First-principles data

Within LDA (VWN), NiAs-type IrSn [P63/mmc] (+0.75% biaxial strain in the (11-20) plane) is found to have a mean density of states in a window of roughly ±0.2 eV centred on E_F of 0.397 states/eV per atom and an avg. Fermi velocity v_F of 7.660 10⁵ m/s. TiCo2Al2 intermetallic [R3m] (ε_[0001] = -1%, uniaxial) was studied in PBEsol, where its mean density of states in a window of roughly ±0.2 eV centred on E_F equals 0.968 states/eV per atom, its electron spin polarization in an energy window around E_F equals -20.92 %, its maximum local spin moment equals 0.677 Bohr magnetons, its strain-induced change in total energy equals 1.020 meV/atom and its uniaxial normal stress (compression negative) equals -2.134 GPa.